| Formula | Space group | Case | Method | Remark | Result |
|---|---|---|---|---|---|
| C8H4O4Sn | C2 | electrons | HSE06 with spin–orbit coupling | - | thermopower at 900 K for a doping level of 1e+18 cm⁻³ -738 μV/K; thermopower at 900 K for a doping level of 1e+19 cm⁻³ -539 μV/K; thermopower at 900 K for a doping level of 1e+20 cm⁻³ -341 μV/K; thermopower at 900 K for a doping level of 1e+21 cm⁻³ -143 μV/K |
| Cr2O8Rb2Sr | No. 166 | holes | r2SCAN with spin–orbit coupling | - | thermopower at 900 K for a doping level of 1e+18 cm⁻³ 841 μV/K; thermopower at 900 K for a doping level of 1e+19 cm⁻³ 642 μV/K; thermopower at 900 K for a doping level of 1e+20 cm⁻³ 444 μV/K; thermopower at 900 K for a doping level of 1e+21 cm⁻³ 250 μV/K |
| MgCdSeS | R3m | holes | HSE06 with spin–orbit coupling | - | thermopower at 900 K for a doping level of 1e+18 cm⁻³ 645 μV/K; thermopower at 900 K for a doping level of 1e+19 cm⁻³ 448 μV/K; thermopower at 900 K for a doping level of 1e+20 cm⁻³ 258 μV/K; thermopower at 900 K for a doping level of 1e+21 cm⁻³ 115 μV/K |
| Ag2CdSSiTe3 | No. 8 | conduction-band electrons | HSE06 with spin–orbit coupling | - | thermopower at 900 K for a doping level of 1e+18 cm⁻³ -439 μV/K; thermopower at 900 K for a doping level of 1e+19 cm⁻³ -255 μV/K; thermopower at 900 K for a doping level of 1e+20 cm⁻³ -135 μV/K |
| ordered Ba0.75Sr0.25O | No. 221 | conduction-band electrons | HSE06 with spin–orbit coupling | - | thermopower at 900 K for a doping level of 1e+18 cm⁻³ -658 μV/K; thermopower at 900 K for a doping level of 1e+19 cm⁻³ -460 μV/K; thermopower at 900 K for a doping level of 1e+20 cm⁻³ -265 μV/K; thermopower at 900 K for a doping level of 1e+21 cm⁻³ -99 μV/K |
| Ag2BInS4 | No. 82 | holes | HSE06 with spin–orbit coupling | - | thermopower at 900 K for a doping level of 1e+18 cm⁻³ 764 μV/K; thermopower at 900 K for a doping level of 1e+19 cm⁻³ 566 μV/K; thermopower at 900 K for a doping level of 1e+20 cm⁻³ 369 μV/K; thermopower at 900 K for a doping level of 1e+21 cm⁻³ 183 μV/K |
| cesium dodecaborate | No. 202 | holes | r2SCAN with spin–orbit coupling | The holes are so heavy that they may hop rather than move in bands, which the calculation assumes | thermopower at 900 K for a doping level of 1e+18 cm⁻³ 997 μV/K; thermopower at 900 K for a doping level of 1e+19 cm⁻³ 799 μV/K; thermopower at 900 K for a doping level of 1e+20 cm⁻³ 600 μV/K; thermopower at 900 K for a doping level of 1e+21 cm⁻³ 401 μV/K |
| lanthanum oxybromide | No. 129 | holes | HSE06 with spin–orbit coupling | - | thermopower at 900 K for a doping level of 1e+18 cm⁻³ 771 μV/K; thermopower at 900 K for a doping level of 1e+19 cm⁻³ 573 μV/K; thermopower at 900 K for a doping level of 1e+20 cm⁻³ 376 μV/K; thermopower at 900 K for a doping level of 1e+21 cm⁻³ 190 μV/K |
| YBiSn2O7 | Imma | electrons | HSE06 with spin–orbit coupling | - | thermopower at 900 K for a doping level of 1e+18 cm⁻³ -616 μV/K; thermopower at 900 K for a doping level of 1e+19 cm⁻³ -419 μV/K; thermopower at 900 K for a doping level of 1e+20 cm⁻³ -234 μV/K; thermopower at 900 K for a doping level of 1e+21 cm⁻³ -91 μV/K |
| Pb8Zn(BO3)6 | R-3 | holes | r2SCAN with spin–orbit coupling | - | thermopower at 900 K for a doping level of 1e+18 cm⁻³ 778 μV/K; thermopower at 900 K for a doping level of 1e+19 cm⁻³ 579 μV/K; thermopower at 900 K for a doping level of 1e+20 cm⁻³ 381 μV/K; thermopower at 900 K for a doping level of 1e+21 cm⁻³ 184 μV/K |
| Ir2Sb2ScTa | No. 31 | conduction-band electrons | r2SCAN with spin–orbit coupling | The undoped crystal's own electrons and holes change the coefficient by 10 μV/K or more up to 10¹⁹ per cm³ at 900 K, and the second set's often at heavier doping and lower temperature too. Those values hang on the gap, and on giving electrons and holes the same relaxation time. HSE06 gives these bands a gap of 1.12 eV | thermopower at 900 K for a doping level of 1e+18 cm⁻³ -246 μV/K; thermopower at 900 K for a doping level of 1e+19 cm⁻³ -406 μV/K; thermopower at 900 K for a doping level of 1e+20 cm⁻³ -235 μV/K; thermopower at 900 K for a doping level of 1e+21 cm⁻³ -92 μV/K |
| Se2O5 | P21/c | electrons | HSE06 with spin–orbit coupling | - | thermopower at 900 K for a doping level of 1e+18 cm⁻³ -778 μV/K; thermopower at 900 K for a doping level of 1e+19 cm⁻³ -580 μV/K; thermopower at 900 K for a doping level of 1e+20 cm⁻³ -381 μV/K; thermopower at 900 K for a doping level of 1e+21 cm⁻³ -186 μV/K |
| Ga2Mg2Se5 | No. 164 | holes | r2SCAN with spin–orbit coupling | The undoped crystal's own electrons and holes change the coefficient by 10 μV/K or more up to 10¹⁸ per cm³ at 900 K, and the second set's often at heavier doping and lower temperature too. Those values hang on the gap, and on giving electrons and holes the same relaxation time. r2SCAN usually makes a gap too narrow. HSE06 gives these bands a gap of 1.24 eV | thermopower at 900 K for a doping level of 1e+18 cm⁻³ 307 μV/K; thermopower at 900 K for a doping level of 1e+19 cm⁻³ 476 μV/K; thermopower at 900 K for a doping level of 1e+20 cm⁻³ 294 μV/K; thermopower at 900 K for a doping level of 1e+21 cm⁻³ 146 μV/K |
| Ca3MoO6 | R-3 | holes | r2SCAN with spin–orbit coupling | The holes are so heavy that they may hop rather than move in bands, which the calculation assumes | thermopower at 900 K for a doping level of 1e+18 cm⁻³ 862 μV/K; thermopower at 900 K for a doping level of 1e+19 cm⁻³ 663 μV/K; thermopower at 900 K for a doping level of 1e+20 cm⁻³ 465 μV/K; thermopower at 900 K for a doping level of 1e+21 cm⁻³ 266 μV/K |
| N3VZn2 | No. 36 | holes | r2SCAN with spin–orbit coupling | - | thermopower at 900 K for a doping level of 1e+18 cm⁻³ 740 μV/K; thermopower at 900 K for a doping level of 1e+19 cm⁻³ 543 μV/K; thermopower at 900 K for a doping level of 1e+20 cm⁻³ 347 μV/K; thermopower at 900 K for a doping level of 1e+21 cm⁻³ 164 μV/K |
| Mo2S2Se4W | No. 156 | conduction-band electrons | r2SCAN with spin–orbit coupling | The undoped crystal's own electrons and holes change the coefficient by 10 μV/K or more up to 10¹⁸ per cm³ at 900 K, and the second set's often at heavier doping and lower temperature too. Those values hang on the gap, and on giving electrons and holes the same relaxation time. r2SCAN usually makes a gap too narrow. HSE06 gives these bands a gap of 1.13 eV | thermopower at 900 K for a doping level of 1e+18 cm⁻³ -418 μV/K; thermopower at 900 K for a doping level of 1e+19 cm⁻³ -382 μV/K; thermopower at 900 K for a doping level of 1e+20 cm⁻³ -198 μV/K; thermopower at 900 K for a doping level of 1e+21 cm⁻³ -100 μV/K |
| ordered BeSiAs1.5P0.5 | No. 5 | holes | HSE06 with spin–orbit coupling | - | thermopower at 900 K for a doping level of 1e+18 cm⁻³ 647 μV/K; thermopower at 900 K for a doping level of 1e+19 cm⁻³ 450 μV/K; thermopower at 900 K for a doping level of 1e+20 cm⁻³ 262 μV/K; thermopower at 900 K for a doping level of 1e+21 cm⁻³ 110 μV/K |
| AlGaSeTe3Zn | No. 1 | conduction-band electrons | r2SCAN with spin–orbit coupling | - | thermopower at 900 K for a doping level of 1e+18 cm⁻³ -582 μV/K; thermopower at 900 K for a doping level of 1e+19 cm⁻³ -387 μV/K; thermopower at 900 K for a doping level of 1e+20 cm⁻³ -213 μV/K; thermopower at 900 K for a doping level of 1e+21 cm⁻³ -104 μV/K |
| Ca2(CN2)F2 | P-3m1 | electrons | HSE06 with spin–orbit coupling | - | thermopower at 900 K for a doping level of 1e+18 cm⁻³ -597 μV/K; thermopower at 900 K for a doping level of 1e+19 cm⁻³ -399 μV/K; thermopower at 900 K for a doping level of 1e+20 cm⁻³ -209 μV/K; thermopower at 900 K for a doping level of 1e+21 cm⁻³ -56 μV/K |
| TbAgSe2 | I41md | holes | hybrid DFT (HSE06) | - | thermopower at 900 K for a doping level of 1e+18 cm⁻³ 666 μV/K; thermopower at 900 K for a doping level of 1e+19 cm⁻³ 468 μV/K; thermopower at 900 K for a doping level of 1e+20 cm⁻³ 271 μV/K; thermopower at 900 K for a doping level of 1e+21 cm⁻³ 86 μV/K |
| MgSiP2 | Pna21 | electrons | r2SCAN with spin–orbit coupling | - | thermopower at 900 K for a doping level of 1e+18 cm⁻³ -737 μV/K; thermopower at 900 K for a doping level of 1e+19 cm⁻³ -539 μV/K; thermopower at 900 K for a doping level of 1e+20 cm⁻³ -342 μV/K; thermopower at 900 K for a doping level of 1e+21 cm⁻³ -150 μV/K |
| Cu2HgSe3SnTe | No. 8 | conduction-band electrons | r2SCAN with spin–orbit coupling | The undoped crystal's own electrons and holes change the coefficient by 10 μV/K or more up to 10¹⁹ per cm³ at 300 K, up to 10¹⁹ at 600 K and up to 10²⁰ at 900 K, and the second set's often at heavier doping and lower temperature too. Those values hang on the overlap, and on giving electrons and holes the same relaxation time. r2SCAN can close a real gap | thermopower at 900 K for a doping level of 1e+18 cm⁻³ -46 μV/K; thermopower at 900 K for a doping level of 1e+19 cm⁻³ -55 μV/K; thermopower at 900 K for a doping level of 1e+20 cm⁻³ -99 μV/K |
| HfS3Sn | No. 62 | conduction-band electrons | HSE06 with spin–orbit coupling | - | thermopower at 900 K for a doping level of 1e+18 cm⁻³ -686 μV/K; thermopower at 900 K for a doping level of 1e+19 cm⁻³ -488 μV/K; thermopower at 900 K for a doping level of 1e+20 cm⁻³ -290 μV/K; thermopower at 900 K for a doping level of 1e+21 cm⁻³ -104 μV/K |
| pyrochlore O7Sn2Ta2 | - | holes | r2SCAN with spin–orbit coupling | The undoped crystal's own electrons and holes change the coefficient by 10 μV/K or more up to 10¹⁸ per cm³ at 900 K, and the second set's often at heavier doping and lower temperature too. Those values hang on the gap, and on giving electrons and holes the same relaxation time. r2SCAN usually makes a gap too narrow. HSE06 gives these bands a gap of 2.27 eV; The holes are so heavy that they may hop rather than move in bands, which the calculation assumes | thermopower at 900 K for a doping level of 1e+18 cm⁻³ 745 μV/K; thermopower at 900 K for a doping level of 1e+19 cm⁻³ 631 μV/K; thermopower at 900 K for a doping level of 1e+20 cm⁻³ 433 μV/K; thermopower at 900 K for a doping level of 1e+21 cm⁻³ 230 μV/K |
| CoP3Si3 | No. 4 | conduction-band electrons | HSE06 with spin–orbit coupling | - | thermopower at 900 K for a doping level of 1e+18 cm⁻³ -744 μV/K; thermopower at 900 K for a doping level of 1e+19 cm⁻³ -545 μV/K; thermopower at 900 K for a doping level of 1e+20 cm⁻³ -348 μV/K; thermopower at 900 K for a doping level of 1e+21 cm⁻³ -160 μV/K |
| ordered Mg0.125Zn0.875O | No. 8 | conduction-band electrons | HSE06 with spin–orbit coupling | - | thermopower at 900 K for a doping level of 1e+18 cm⁻³ -469 μV/K; thermopower at 900 K for a doping level of 1e+19 cm⁻³ -275 μV/K; thermopower at 900 K for a doping level of 1e+20 cm⁻³ -109 μV/K |
| NaClO4·2H2O | P-1 | holes | r2SCAN with spin–orbit coupling | The holes are so heavy that they may hop rather than move in bands, which the calculation assumes | thermopower at 900 K for a doping level of 1e+18 cm⁻³ 888 μV/K; thermopower at 900 K for a doping level of 1e+19 cm⁻³ 689 μV/K; thermopower at 900 K for a doping level of 1e+20 cm⁻³ 491 μV/K; thermopower at 900 K for a doping level of 1e+21 cm⁻³ 292 μV/K |
| Au2BaS4Sn | No. 20 | holes | r2SCAN with spin–orbit coupling | The undoped crystal's own electrons and holes change the coefficient by 10 μV/K or more up to 10¹⁸ per cm³ at 900 K, and the second set's often at heavier doping and lower temperature too. Those values hang on the gap, and on giving electrons and holes the same relaxation time. r2SCAN usually makes a gap too narrow. HSE06 gives these bands a gap of 1.40 eV | thermopower at 900 K for a doping level of 1e+18 cm⁻³ 538 μV/K; thermopower at 900 K for a doping level of 1e+19 cm⁻³ 368 μV/K; thermopower at 900 K for a doping level of 1e+20 cm⁻³ 182 μV/K; thermopower at 900 K for a doping level of 1e+21 cm⁻³ 44 μV/K |
| PbFCl-type lanthanum fluorosulfide | - | holes | r2SCAN with spin–orbit coupling | - | thermopower at 900 K for a doping level of 1e+18 cm⁻³ 768 μV/K; thermopower at 900 K for a doping level of 1e+19 cm⁻³ 570 μV/K; thermopower at 900 K for a doping level of 1e+20 cm⁻³ 374 μV/K; thermopower at 900 K for a doping level of 1e+21 cm⁻³ 196 μV/K |
| CsLaCdTe3 | Cmcm | holes | r2SCAN with spin–orbit coupling | - | thermopower at 900 K for a doping level of 1e+18 cm⁻³ 670 μV/K; thermopower at 900 K for a doping level of 1e+19 cm⁻³ 472 μV/K; thermopower at 900 K for a doping level of 1e+20 cm⁻³ 279 μV/K; thermopower at 900 K for a doping level of 1e+21 cm⁻³ 111 μV/K |
| BiRhSe | P213 | holes | r2SCAN with spin–orbit coupling | The undoped crystal's own electrons and holes change the coefficient by 10 μV/K or more up to 10¹⁸ per cm³ at 300 K, up to 10¹⁹ at 600 K and up to 10²⁰ at 900 K, and the second set's often at heavier doping and lower temperature too. Those values hang on the gap, and on giving electrons and holes the same relaxation time. r2SCAN usually makes a gap too narrow. HSE06 gives these bands a gap of 0.54 eV | thermopower at 900 K for a doping level of 1e+18 cm⁻³ 50 μV/K; thermopower at 900 K for a doping level of 1e+19 cm⁻³ 74 μV/K; thermopower at 900 K for a doping level of 1e+20 cm⁻³ 200 μV/K; thermopower at 900 K for a doping level of 1e+21 cm⁻³ 118 μV/K |
| Y2Ge2O7 | C2/m | electrons | HSE06 with spin–orbit coupling | - | thermopower at 900 K for a doping level of 1e+18 cm⁻³ -535 μV/K; thermopower at 900 K for a doping level of 1e+19 cm⁻³ -338 μV/K; thermopower at 900 K for a doping level of 1e+20 cm⁻³ -156 μV/K |